Simulation summary

Ba2SeO5 in Pnma
functional: HSE06
computed Eg: 4.63 eV

WN2 in P6422
functional: G0W0 with spin-orbit coupling
computed Eg: 1.59 eV